First-principles data

formula	symmetry	system	theory	remark	result	lab value
V3Cu2	I4/mmm	-	rev-vdW-DF2	-	near-Fermi-level density of states (DOS, window half-width ≈ 0.4 eV) 0.789 states/eV per atom	-
wurtz-stannite Ag2CdS4Si	-	-	PBE0-1/3	-	lowest ω_opt(Γ) (< 0 if imaginary) 35.46 1/cm	-
AlCu	P6/mmm, #191	+2.4% strain along [1-100], no Poisson relaxation	HSEsol	-	theoretical energy band gap 0.00 eV	unstrained AlCu (body-centered orthorhombic): band gap = 0 eV (metallic, no gap)
N5Nb3RuTa	P3m1, #156	-	PET-OMat-S (machine-learned potential)	-	formation energy -0.75 eV atom⁻¹	-
Al2CNOSc	R-3m, #166	-3% [11-20] uniaxial strain	DFT-r2SCAN	without LO-TO splitting	top zone-centre optical mode 744 1/cm	-
CdPbSe4Sn2	P2/m, #10	(001) in-plane biaxial strain of +1.6%	DFT-r2SCAN	-	cell length a 7.421 Å; length of lattice vector b 4.302 Å; unit cell dimension c 7.246 Å; ρ 6.669 g/cm3; average nearest-neighbor distance ⟨dNN⟩ 2.974 Å; shortest Cd nearest-neighbour distance 2.938 Å	-
Mg2La2Cu2Si3Ge	C2	-	vdW-DF-cx	-	theoretical energy band gap 0.00 eV	-
BaCa3Ge8	R32, #155	-4.5% strain along [0001], no Poisson relaxation	DFT-PBEsol	-	lowest ω_opt(Γ) (< 0 if imaginary) -47.36 1/cm	-